| formula | space group | system | functional | remark | result |
|---|---|---|---|---|---|
| yttrium calcium oxyborate | #8 | - | TASK | - | calculated direct–fundamental bandgap difference (TASK) 0.05 eV |
| MgPtO3 | #148 | - | evGW0 | - | calculated band gap 4.12 eV |
| BiCu2I5 | #87 | - | r²SCAN+rVV10 | - | mean atomic volume 34.0 Å³ per atom |
| Mn2Rh5CuSb2 | #160 | - | r2SCAN | - | E_form -0.42 eV atom⁻¹ |
| Ni5Be2Al | P4/mmm | - | r2SCAN | - | bulk modulus B0 200 GPa |
| RbRa2SbBr2 | #194 | - | r²SCAN+rVV10 | - | E_form -1.75 eV atom⁻¹ |
| Pa4Sb3 | #220 | - | r2SCAN | the magnetic order is undecided | magnetic moment 0.00 μB per atom |
| Na3SrTaO5 | #2 | - | r2SCAN | - | E_form -2.59 eV atom⁻¹ |
| Li3B13N14 | #1 | - | r²SCANh | - | magnetic moment 0.00 μB per atom |
| Zn2SiS4 | #111 | - | r²SCANh | - | calculated band gap 3.64 eV |
| YTeI | #59 | gap: HSE06, wavelength: 589, thickness: 500 | r²SCAN with independent particles and HSE06's gap, where absorption reaches 1 per μm | by direct transitions alone, 0.79 eV above the indirect gap | photon energy at which the absorption coefficient reaches 1 μm⁻¹ 2.75 eV |
| LiLuO2 | #227 | - | HSE06 | - | calculated band gap 5.84 eV |